Simulation summary

Q: What does HSE06 on r2SCAN geometries give for a Zn atom (neighbours O at 1.90, 1.99, 2.01 and 2.02 Å; nearest metal In at 2.97 Å; 4.32 Å from the defect) at an O vacancy (charge +1; the missing O was bonded to 1 In and 2 Zn; nearest metals In at 1.9 Å, Zn at 2.4 Å, Zn at 2.7 Å, Ga at 3.2 Å and Ga at 3.4 Å) in low-density amorphous InGaZnO4 (4.75 g/cm³) (remark: not checked against measurements; a learned potential made the glass; the isotropic part lacks core polarization; this form is never the stable one in HSE06)?
A: The isotropic HFCC of ⁶⁷Zn is 20.4 MHz, the principal ⁶⁷Zn HFCC (smallest in magnitude) is 19.7 MHz, the principal ⁶⁷Zn HFCC (middle in magnitude) is 19.9 MHz and the largest-magnitude ⁶⁷Zn A-tensor principal component is 21.7 MHz.

Q: What does r2SCAN give for a Zn atom (neighbours O at 1.89, 1.93 and 1.97 Å; nearest metal Ga at 2.77 Å; 3.61 Å from the defect) at an O vacancy holding one H (charge 0; as H on metal; the missing O was bonded to 1 Ga and 3 Zn; nearest metals Zn at 2.0 Å, Zn at 2.0 Å, Ga at 2.0 Å, Zn at 2.1 Å and Zn at 3.6 Å) in amorphous Ga-Zn oxide (Ga:Zn = 1:1) (remark: not checked against measurements; a learned potential made the glass; the isotropic part lacks core polarization; this form is never the stable one in HSE06)?
A: The isotropic HFCC of ⁶⁷Zn is 158 MHz, the principal ⁶⁷Zn HFCC (smallest in magnitude) is 147 MHz, the principal ⁶⁷Zn HFCC (middle in magnitude) is 148 MHz and the largest-magnitude ⁶⁷Zn A-tensor principal component is 178 MHz.

Q: What does r2SCAN give for a Zn atom (neighbours O at 1.93, 1.97, 2.07 and 2.07 Å; nearest metal Ga at 2.87 Å; 1.84 Å from the defect) at an O vacancy (charge +1; the missing O was bonded to 2 Ga and 1 Zn; nearest metals Zn at 1.8 Å, Ga at 1.9 Å, Ga at 2.3 Å, Zn at 2.8 Å and Ga at 3.4 Å) in amorphous oxide of Ga and Zn in the atomic ratio 1:2 (remark: not checked against measurements; a learned potential made the glass; it may ionize in a larger cell; the isotropic part lacks core polarization; this form is never the stable one in HSE06)?
A: The isotropic HFCC of ⁶⁷Zn is 37.1 MHz, the principal ⁶⁷Zn HFCC (smallest in magnitude) is 34.0 MHz, the principal ⁶⁷Zn HFCC (middle in magnitude) is 36.6 MHz and the largest-magnitude ⁶⁷Zn A-tensor principal component is 40.7 MHz.

Task: estimate the HSE06 on r2SCAN geometries result for a Zn atom (neighbours O at 1.93, 1.98 and 1.98 Å; nearest metal Ga at 2.85 Å; 1.85 Å from the defect) with the most spin in its sphere at an O vacancy (charge +1; the missing O was bonded to 1 In, 1 Ga and 1 Zn; nearest metals Zn at 1.8 Å, In at 1.9 Å, Ga at 2.4 Å, Zn at 3.0 Å and In at 3.3 Å) in amorphous oxide with a metal composition of In:Ga:Zn = 2:1:2 (remark: not checked against measurements; a learned potential made the glass; the isotropic part lacks core polarization; this form is never the stable one in HSE06).
Answer: isotropic HFCC of ⁶⁷Zn 277 MHz, principal ⁶⁷Zn HFCC (smallest in magnitude) 267 MHz, principal ⁶⁷Zn HFCC (middle in magnitude) 269 MHz and largest-magnitude ⁶⁷Zn A-tensor principal component 296 MHz

Q: What does HSE06 on r2SCAN geometries give for a Zn atom (neighbours O at 1.94, 1.98 and 2.02 Å; H at 1.68 Å; nearest metal Zn at 2.97 Å; 1.68 Å from the defect) at interstitial H (charge 0; as H on metal; nearest metals Zn at 1.7 Å, Zn at 1.7 Å, In at 2.8 Å, Zn at 3.0 Å and In at 3.0 Å) in amorphous oxide of In and Zn in the atomic ratio 1:5 (remark: a learned potential made the glass; the structure isn't a minimum in HSE06; the isotropic part lacks core polarization; this form is never the stable one in HSE06)?
A: The isotropic HFCC of ⁶⁷Zn is -8.9 MHz, the principal ⁶⁷Zn HFCC (smallest in magnitude) is 2.1 MHz, the principal ⁶⁷Zn HFCC (middle in magnitude) is -13.4 MHz and the largest-magnitude ⁶⁷Zn A-tensor principal component is -15.4 MHz.

Q: What does r2SCAN give for a Zn atom (neighbours O at 1.93, 1.95, 2.01 and 2.07 Å; nearest metal Zn at 3.09 Å; 4.46 Å from the defect) at an O vacancy (charge +1; the missing O was bonded to 1 In, 1 Ga and 2 Zn; nearest metals Ga at 1.8 Å, In at 2.0 Å, Zn at 2.1 Å, Zn at 2.1 Å and Zn at 3.5 Å) in amorphous oxide with a metal composition of In:Ga:Zn = 1:3:6 (remark: not checked against measurements; a learned potential made the glass; the isotropic part lacks core polarization; this form is never the stable one in HSE06)?
A: The isotropic HFCC of ⁶⁷Zn is 14.7 MHz, the principal ⁶⁷Zn HFCC (smallest in magnitude) is 13.6 MHz, the principal ⁶⁷Zn HFCC (middle in magnitude) is 13.8 MHz and the largest-magnitude ⁶⁷Zn A-tensor principal component is 16.8 MHz.

Task: estimate the HSE06 on r2SCAN geometries result for the metal with the most spin at interstitial H (charge 0; with a neutral H atom or a hole on O) in amorphous In-Ga-Zn oxide (In:Ga:Zn = 1:1:2) (remark: a learned potential made the glass; the isotropic part lacks core polarization; such forms are almost never the stable ones; some sites aren't minima in HSE06; most sites ionize in HSE06).
Answer: isotropic ⁶⁷Zn hyperfine coupling (mean over 10 sites where that is Zn) -39.0 MHz, isotropic ⁶⁷Zn hyperfine coupling (lowest of 10 sites where that is Zn) -65.0 MHz, isotropic ⁶⁷Zn hyperfine coupling (highest of 10 sites where that is Zn) 10.0 MHz, scatter (1σ) of the isotropic ⁶⁷Zn hyperfine coupling (over 10 sites where that is Zn) 25 MHz, isotropic ⁶⁷Zn hyperfine coupling (mean over the 3 sites where it's bonded to 3 O and 1 H) -34.0 MHz and isotropic ⁶⁷Zn hyperfine coupling (mean over the 5 sites where it's bonded to 4 O and 1 H) -55.0 MHz

Task: estimate the r2SCAN result for a Zn atom (neighbours O at 1.89, 1.97 and 2.04 Å; nearest metal Ga at 2.61 Å; 2.54 Å from the defect) at an O vacancy holding one H (charge 0; as H on metal; the missing O was bonded to 2 Ga and 1 Zn; nearest metals Ga at 1.9 Å, Ga at 2.0 Å, Ga at 2.5 Å, Zn at 2.5 Å and Zn at 3.1 Å) in amorphous oxide of Ga and Zn in the atomic ratio 1:5 (remark: not checked against measurements; a learned potential made the glass; the isotropic part lacks core polarization; this form is never the stable one in HSE06).
Answer: isotropic HFCC of ⁶⁷Zn 105 MHz, principal ⁶⁷Zn HFCC (smallest in magnitude) 92.0 MHz, principal ⁶⁷Zn HFCC (middle in magnitude) 106 MHz and largest-magnitude ⁶⁷Zn A-tensor principal component 116 MHz

Task: estimate the r2SCAN result for a Zn atom (neighbours O at 1.91, 1.91 and 2.05 Å; nearest metal Zn at 2.87 Å; 1.92 Å from the defect) with the most spin in its sphere at an O vacancy (charge +1; the missing O was bonded to 1 In and 2 Zn; nearest metals Zn at 1.9 Å, Zn at 1.9 Å, In at 2.3 Å, Zn at 2.8 Å and Zn at 3.1 Å) in amorphous oxide with a metal composition of In:Ga:Zn = 5:1:6 (remark: not checked against measurements; a learned potential made the glass; it may ionize in a larger cell; the isotropic part lacks core polarization; this form is never the stable one in HSE06).
Answer: isotropic HFCC of ⁶⁷Zn 156 MHz, principal ⁶⁷Zn HFCC (smallest in magnitude) 146 MHz, principal ⁶⁷Zn HFCC (middle in magnitude) 151 MHz and largest-magnitude ⁶⁷Zn A-tensor principal component 171 MHz

Q: What does r2SCAN give for a Zn atom (neighbours O at 1.82 and 1.97 Å; nearest metal Ga at 2.58 Å; 1.52 Å from the defect) with the most spin in its sphere at an O vacancy (charge +1; the missing O was bonded to 1 Ga and 2 Zn; nearest metals Zn at 1.5 Å, Ga at 2.0 Å, Zn at 2.8 Å, Ga at 3.0 Å and Zn at 3.1 Å) in amorphous oxide of Ga and Zn in the atomic ratio 2:1 (remark: not checked against measurements; a learned potential made the glass; the isotropic part lacks core polarization; this form is never the stable one in HSE06)?
A: The isotropic HFCC of ⁶⁷Zn is 381 MHz, the principal ⁶⁷Zn HFCC (smallest in magnitude) is 366 MHz, the principal ⁶⁷Zn HFCC (middle in magnitude) is 375 MHz and the largest-magnitude ⁶⁷Zn A-tensor principal component is 404 MHz.